At the hybrid DFT (HSE06) level, Ca3Sb2P (P-62m) (remark: doubtful: it includes the strain energy of another functional's geometry) shows a formation energy of -1.04 eV/atom. According to SevenNet-0 (machine-learned potential), Cs2BaCd2Se4 (No. 12) (remark: without LO-TO splitting) has a highest zone-center phonon frequency of 172 cm-1. According to DFT (r2SCAN), CsSnSb (P63mc) has an elastic constant C13 of 13.63 GPa, an elastic constant C33 of 38.05 GPa, an elastic constant C44 of 14.97 GPa, a Poisson's ratio (Hill average) of 0.255, a longitudinal speed of sound in a polycrystal of 2.861 km/s and a transverse speed of sound in a polycrystal of 1.641 km/s. According to r²SCAN+D3(BJ), W3MoSe6Te2 (No. 25) has a formation energy of -0.50 eV/atom. At the DFT (r2SCAN) level, Y3IrZn2 (P4/mmm) shows a density of 7.535 g/cm³, a mean distance to the nearest neighbour of 3.009 Å, a lattice constant a of 3.500 Å, a lattice constant c of 10.61 Å and a mean distance from the Ir site to its 8 nearest neighbours of 2.976 Å. According to r²SCAN+D3(BJ)-ATM, Mg2La2Sb2N (No. 139) has a density of states within about 0.2 eV of the Fermi level of 0.322 states/eV per atom. At the HISS level, Fe5Al3 (No. 65) (uniaxially strained by +0.75% along [001]) shows a computed band gap of 0.00 eV. According to DFT (PBEsol), Fe2AlB2 MAB phase ((001) biaxial strain, ε_∥ = +2.4%, ε_⊥ = 0) (remark: doubtful) has an energy relative to the unstrained cell of 17.17 meV/atom. At the HSE12s level, wurtzite indium antimonide (No. 186) (uniaxially strained by +1.2% along [0001]) shows a computed band gap of 0.31 eV. Experimentally, unstrained InSb (sphalerite, F-43m) has a band gap of 0.18 eV (at Γ). According to hybrid DFT (HSE06), PuRuB4 (Cmmm) (+2% uniaxial strain along [010]) (remark: not the ground state) has a net magnetic moment of 0.84 μB/atom. According to DFT (PBEsol), FePdS2 (No. 187) (uniaxially strained by -1% along [0001]) (remark: doubtful) has a lattice constant c of 7.196 Å and a shortest distance from S to its first shell of neighbours of 2.227 Å. At the EAM (force field) level, TiPd7 (P-6m2) shows a bulk modulus of 169 GPa. At the SevenNet-l3i5 (machine-learned potential) level, Zn2Hg2S3Te (No. 47) (remark: without LO-TO splitting) shows a highest zone-center phonon frequency of 236 cm-1. According to DFT (PBEsol), ZrFeCo4 (F-43m) has a density of 8.656 g/cm³, a mean distance to the nearest neighbour of 2.477 Å, a lattice constant a of 6.647 Å and a mean distance from the Zr site to its 16 nearest neighbours of 2.788 Å. At the DFT (PBEsol) level, Au5Cu3 (No. 107) shows a density of states within about 0.2 eV of the Fermi level of 0.276 states/eV per atom, an elastic constant C11 of 207.6 GPa, an elastic constant C12 of 149.2 GPa, an elastic constant C13 of 163.1 GPa, an elastic constant C33 of 179.1 GPa and an elastic constant C44 of 49.85 GPa. According to DFT (PBEsol), SiGeO4 (No. 82) (remark: doubtful: two programs disagree under PBEsol) has an extinction coefficient at 193 nm of 0.577.